Task: estimate the r²SCAN result for S incorporated on the F sublattice (2-fold site) in F₅LiTl₄ (I4/m) (site fraction 1/15) (remark: doubtful: it includes the strain energy of another functional's geometry).
Answer: energy of substitution 5.59 eV

Q: What does r²SCAN+D3(BJ)-ATM give for HfN₆Y₅(010) surface (C2/m) (slab thickness = 5.1 Å)?
A: The surface energy is 2.65 J/m2.

Task: estimate the GGA-PBEsol result for W2Cu5Pt7Ni2 (I-42m).
Answer: formation energy -0.08 eV/atom

Task: estimate the r²SCAN result for Pt substituting for Pd (4-fold site) in Ca2MgPd3As4 (P-4m2) (1 in 12).
Answer: energy of substitution 0.03 eV